Simulation summary

formula & space group & method & Ni–Al nearest-neighbor distance [Å] & Au–Al nearest-neighbor distance [Å] & Hf–Ni nearest-neighbor distance [Å] & Zr–Ni nearest-neighbor distance [Å] \\
\hline
Al$_{3}$Au$_{2}$HfNiZr$_{2}$ & Amm2 & DFT (r2SCAN) & 2.56 & 2.62 & 2.66 & 2.70 \\